Simulation summary

compound  system  functional  remark  forward activation barrier from the adsorbed reactant [eV]
*CH2C(O)CHC(CH2)O → *CH2C(O)CHC(CH)O + *H over Rh(100)  -  r²SCAN+rVV10//rev-vdW-DF2  the same calculation in rev-vdW-DF2 missed its lab check  0.81
the reaction SiHCl3* → SiHCl2* + Cl* on Co/Si-terminated CoSi(100) precovered with 20.5 Co per nm²  1.17 nm² cell  rev-vdW-DF2  this method missed its lab check on clean surfaces' barriers; it may split as it lands; further bonds break past the saddle  0.23